| Formula | Case | Method | Remark | IP (bulk VBM, average of both sides) [eV] |
|---|---|---|---|---|
| substrate-free ZrO2 film 8 cation layers thick, cut parallel to the (001) plane of the tetragonal P42/nmc crystal | indexed in a 3.6 × 3.6 × 5.2 Å basis, double-sided H2O adsorption, 2 per side per 26 Å² cell | r2SCAN+rVV10 | the same calculation in HSE06 missed its lab check; it may have no barrier to the lower form; sensitive to the arrangement of H; only metastable; the k-mesh can miss a band edge | 6.86 |